Zn<sub>3</sub>Fe<sub>2</sub>SiS<sub>8</sub> (Pc), (100) slab / DFT (r2SCAN) (remark: perhaps lowered by a distortion) / surface energy γ 0.5 J m-2
CoPd<sub>7</sub>S<sub>2</sub> (P1), j: 0.1, double counting: fixed, bands: pbesol, kelvin: 600 / PBEsol+DMFT at 600 K with J = 0.1 eV and a fixed double counting, paramagnetic / band gap of the paramagnetic state from DMFT 0.0 eV / m*/m<sub>band</sub> (DMFT) 1.72 / DMFT-calculated electronic heat capacity coefficient per f.u. 36.3 mJ/(mol K²) / maximum persistent local magnetic moment along one axis in the paramagnetic state (DMFT) 0.73 μ_B / maximum root-mean-square z component of the instantaneous local moment in DMFT 1.40 μ_B
Mo<sub>2</sub>TcNi<sub>3</sub>Si<sub>3</sub> (Pnma) / DFT (r2SCAN) / density ρ 8.19 g/cm³ / formation energy ΔE<sub>cp</sub> relative to the most competing phases 45 meV per atom / cohesive energy 5.52 eV atom⁻¹ / DOS(E<sub>F</sub>) 0.55 per eV per atom
PbSnS<sub>2</sub> (R-3m), start: r²SCAN / G0W0's levels and their symmetry (from r2SCAN, with HSE06's spin-orbit coupling) / energy margin of the class assignment at the G0W0 level 0.02 eV / signed inversion gap at the G0W0 level (negative when bands are inverted) 0.02 eV
LaMnNi2 (P2/c) / DFT (r2SCAN) / formation energy from the elements -0.2 eV atom⁻¹
ZrTiVMn<sub>3</sub> (P6<sub>3</sub>mc), (10-12) slab, no spin / DFT (PBEsol) / surface energy γ 3.0 J m-2
CaFeO<sub>2</sub> (I4<sub>1</sub>/amd) / r2SCAN+U / maximum atomic magnetic moment μ<sub>max</sub> 3.37 μ_B / spontaneous magnetization 0.00 T
NaAlTe2 (I-42d), (211) surface / DFT (r2SCAN) / surface energy γ 0.4 J m-2
FrNiO2 (Cmce) / DFT (r2SCAN) / density ρ 6.60 g/cm³ / formation energy ΔE<sub>cp</sub> relative to the most competing phases 75 meV per atom
Hg3ZnTe4 (I-42m) / r2SCAN+rVV10 / rigidity modulus 16 GPa / Young's modulus of elasticity 42 GPa
N-melilite (Y<sub>2</sub>Si<sub>3</sub>O<sub>3</sub>N<sub>4</sub>) / DFT (r2SCAN) / magnetic moment 0.0 μB/atom
Sr<sub>3</sub>IrO<sub>5</sub> (Immm) / DFT (r2SCAN) / magnetic moment 0.0 μB/atom
Bi2Mg10Te7 (C2), (30-2) surface / r2SCAN+rVV10 / surface energy γ 0.5 J m-2
Mo<sub>2</sub>Re<sub>2</sub>H<sub>3</sub> (Pbam), (100) slab / DFT (r2SCAN) / work function 4.8 eV
SnVO<sub>3</sub>F (Pnma) / r2SCAN+rVV10 / formation energy from the elements -2.3 eV atom⁻¹
Ag<sub>2</sub>NiF<sub>4</sub> (Pbam), (110) slab / DFT (r2SCAN) / surface energy γ 0.6 J m-2